First-principles data

Task: estimate the r2SCAN+rVV10 result for (benzene)(1,3-cyclohexadiene)ruthenium adsorbed on Ru(0001), with a quarter layer of O in hcp hollows (2×2) (molecular adsorption, coverage 0.99 nm⁻²) (remark: partly dissociated, with a bond stretched by over 18%; at best metastable, as a reacted form is lower in r2SCAN+rVV10).
Answer: total Bader charge summed over the adsorbate atoms, net of nuclear charge 0.41 e

Task: estimate the rev-vdW-DF2 result for CH3C(CH2)NC(CH3)NCH(CH2)CH2 adsorbed on Al-terminated NiAl(100).
Answer: q_Bader(ads) -3.67 e, work-function difference between the surface with and without the adsorbate, one adsorbate per 1.49 nm² -0.47 eV and top harmonic vibrational frequency of the adsorbed species 3090 cm-1

Q: What does rev-vdW-DF2 give for SiH3SiHSiH3 adsorbed on Si-terminated tetragonal WSi2(112) precovered with 4.0 N(CH3)2 per nm² (1.24 nm² cell)?
A: The q_Bader(ads) is -0.10 e, the work function change upon adsorption, ΔΦ is 0.37 eV and the top harmonic vibrational frequency of the adsorbed species is 2158 cm-1.

Q: What does rev-vdW-DF2 give for adsorbed HI on Mo(110) with preadsorbed F at 10.7 atoms/nm² (A = 1.12 nm²) (remark: an adsorbed state may be short-lived; the layer has a lower arrangement that the search missed)?
A: The q_Bader(ads) is 0.19 e, the work function change upon adsorption, ΔΦ is -0.61 eV and the top harmonic vibrational frequency of the adsorbed species is 2131 cm-1.

Q: What does rev-vdW-DF2 give for Al(C2H5)3 adsorbed on Al-terminated γ-TiAl(110) precovered with 6.6 I per nm² (1.37 nm² cell) (remark: the surface itself rearranges; may include a further rebuilding of the surface)?
A: The q_Bader(ads) is -0.06 e, the work function change upon adsorption, ΔΦ is 0.21 eV and the top harmonic vibrational frequency of the adsorbed species is 2980 cm-1.

Task: estimate the rev-vdW-DF2 result for SiH3Cl on Co/Si-terminated CoSi(100) with preadsorbed Cp (1.9 nm⁻²) (A = 1.56 nm²) (remark: it may split as it lands).
Answer: q_Bader(ads) -0.26 e, work function change upon adsorption, ΔΦ 0.13 eV and top harmonic vibrational frequency of the adsorbed species 2095 cm-1